Computed values

[r2SCAN meta-GGA] V_Si near the interface of a pseudomorphic Si0.5Ge0.5 epilayer on Si(001), 3.4 Å into the Si from interface 1, at a site bonded to 4 Si (remark: one site in one model; the defect moves or rebonds away from this site; the same calculation in HSE06 missed its lab check): 0/-1 trap level above the Si0.5Ge0.5 valence band edge = 0.02 eV, -1/-2 trap level above the Si0.5Ge0.5 valence band edge = 0.16 eV
[r²SCAN+rVV10 on rev-vdW-DF2 geometries] α-quartz SiO2(0001) with 9.7 geminal silanols per nm², ordered monolayer of the silanetriol C12H12O3Si (O-H* + R-Si(OH)3 → O-Si(OH)2R* + H2O, R = biphenyl-4-yl), 3.25 molecules per nm², 2 per cell (remark: not checked against measurements; the silanes aren't cross-linked): average reaction energy per adsorbate (uncoated surface and gas as reference, negative = favourable) = -1.11 eV
[r2SCAN meta-GGA] interstitial hydrogen in amorphous indium gallium zinc oxide (In:Ga:Zn = 1:2:1), 171-atom sample no. 5, Fermi level at the conduction band minimum, against ½H2 (remark: a learned potential made the glass; not checked against measurements): lowest defect formation energy over all sites, charge state +1 = -0.79 eV, lowest formation energy over sites at charge -1, considering only hydride configurations at -1 = 0.29 eV
[HSE06 hybrid DFT] monoclinic HfO2 [P21/c], interstitial Cu, net spin 1 μB at charge +2 and 0 μB at charge +1 (remark: one vibration describes it poorly; such values missed their lab check): Huang–Rhys factor for lattice relaxation after the charge-state change +1 → +2, evaluated in charge state +2 = 80, effective vibrational energy ħΩ of the charge +2 state along the +2/+1 configuration coordinate = 21 meV, Huang–Rhys factor for lattice relaxation after the charge-state change +2 → +1, evaluated in charge state +1 = 76, effective vibrational energy ħΩ of the charge +1 state along the +2/+1 configuration coordinate = 16 meV, PL FWHM (0 K, electron capture, initial charge +2) = 0.41 eV